DFT results

Calculations on Pt4NbW3 [I4/mmm] with PBEsol yield a shear modulus (VRH average) of 152.7 GPa, an aggregate Young's modulus Y (VRH) of 393.1 GPa, an elastic stiffness constant C11 of 612.2 GPa, an elastic stiffness constant C12 of 78.56 GPa, an elastic stiffness constant C13 of 225.3 GPa and an elastic stiffness constant C33 of 484.8 GPa.
Calculations on NiMoSi2 [Cm] with MACE-MPA-0 (machine-learned potential) yield a shear modulus (VRH average) of 60.62 GPa, an aggregate Young's modulus Y (VRH) of 162.4 GPa, a Poisson's ratio from the Hill-averaged bulk and shear moduli of 0.339, a vL (polycrystal) of 6.041 km/s, a polycrystalline shear wave velocity of 2.978 km/s and a θD^el of 425.5 K.